DFT results

| crystal | space group | case | experiment | method | remark | result |
|---|---|---|---|---|---|---|
| B35 CoSn | - | - | - | r²SCAN+rVV10 | the magnetic order is undecided | magnetic moment 0.00 μ_B/atom |
| Y6UO12 | R-3, #148 | - | - | r2SCAN meta-GGA | - | formation enthalpy -3.83 eV per atom |
| HfTi4N6 | Cmcm, #63 | - | - | r²SCAN, for its lowest face | - | specific surface energy 1.66 J/m²; electron work function 3.14 eV |
| Ba2GaAl | Cmcm, #63 | - | - | r2SCAN meta-GGA | - | formation enthalpy -0.34 eV per atom |
| NpPd7 | Fm-3m, #225 | - | - | r2SCAN meta-GGA | - | average volume per atom 16.1 Å3/atom |
| Nb5Pd2 | Fmmm, #69 | - | - | r²SCAN+rVV10 | - | formation enthalpy -0.20 eV per atom |
| BaV6O11 | Cmcm, #63 | - | - | r²SCAN+U | - | mass per unit volume 5.24 g/cm³; energy relative to competing phases 10 meV/atom |
| orthorhombic magnesium germanium nitride(100) surface | Pna21, #33 | - | - | r2SCAN meta-GGA | - | surface formation energy 1.84 J/m² |
| Na2Cu3Ge4O12 | P-1 | - | - | r2SCAN meta-GGA | - | calculated band gap 1.50 eV |
| KAgCO3 (potassium silver carbonate) | Ibca, #73 | - | - | r²SCAN+rVV10 | - | magnetic moment 0.00 μ_B/atom |
| diamond-cubic Ge | Fd-3m | - | - | HSE06 hybrid DFT | - | magnetic moment 0.00 μ_B/atom |
| AgNbO3 (silver niobate) | C2/m, #12 | - | AgNbO3 (phase not stated): band gap 2.8 eV (approximate) | HSE06 hybrid DFT | - | calculated band gap 3.06 eV |
| SnGe2Si | I-42d, #122 | - | - | r2SCAN meta-GGA | - | mass per unit volume 4.92 g/cm³; energy relative to competing phases 38 meV/atom; cohesive energy 3.88 eV per atom |
| 27R-silicon carbide | R3m, #160 | - | SiC (phase not stated): Young's modulus 420 GPa (297 K, CVD); SiC (α, P63mc): shear modulus 191 GPa (ceramic, extrapolated to zero porosity) | r²SCAN+rVV10 | - | elastic shear modulus 202 GPa; Young's modulus 469 GPa |
| half-Heusler HoNiBi | - | - | - | r2SCAN meta-GGA | - | B0 91 GPa |
| NiPtGe2 | P21/m, #11 | - | - | r2SCAN meta-GGA | +1.53 eV on another face | r2SCAN adsorption energy of H relative to that of CO 0.60 eV |
| Ag8Zn16Po(BO4)7(BO3) | Cm | no spin | - | r²SCANh | - | calculated band gap 0.97 eV |
| Mg2RhZn3 | R-3m, #166 | - | - | r²SCAN+rVV10 | - | mass per unit volume 6.22 g/cm³; energy relative to competing phases -68 meV/atom; cohesive energy 2.80 eV per atom; density of states at the Fermi energy 0.38 per eV per atom |
| La3CO2 | Immm | neutral O vacancy, O-rich | - | r2SCAN meta-GGA | - | formation energy E_f 6.91 eV |
| Ag2InGaTe4(102) surface | I-4, #82 | - | - | r²SCAN+rVV10 | - | surface formation energy 0.43 J/m² |
| ZrIrAs | Pnma, #62 | treated as non-magnetic | - | r2SCAN meta-GGA | - | formation enthalpy -0.99 eV per atom |
| LuScRu2(311) surface | Fm-3m, #225 | - | - | DFT (PBEsol) | - | surface formation energy 1.92 J/m² |
| CuIn2Ga2Sb2PTe2 | I-4m2 | - | - | r²SCAN+rVV10 | - | magnetic moment 0.00 μ_B/atom |
| TlSbTe2 | R-3m | - | - | r²SCAN+rVV10 | - | crystal elongation from the Wulff construction 1; flatness of the Wulff polyhedron 1.07; mean specific surface energy of the Wulff polyhedron 0.34 J/m²; formation energy at a particle size of 5 nm -0.154 eV per atom; equilibrium morphology sphericity 0.96 |